H-terminated Ge(110) (one H per top Ge atom) with 6.6 H per nm² replaced by Cl, 1.36 nm² surface cell; r²SCAN+rVV10 (remark: this method missed its lab check on level shifts); highest occupied level of the slab's upper half (relative to vacuum): -5.98 eV; lowest unoccupied level of the slab's upper half (relative to vacuum): -4.94 eV
β-Si$_3$N$_4$(0001) surface with OH and NH densities of 6.0 and 6.0 per nm², after 2.7 HCl per nm² were adsorbed, 1.50 nm² surface cell; HSE06//r²SCAN+rVV10 (remark: a rebuilt layer, which a real surface needn't reach; the starting surface has a lower form); highest occupied level of the slab's upper half (relative to vacuum): -6.46 eV; lowest unoccupied level of the slab's upper half (relative to vacuum): -1.10 eV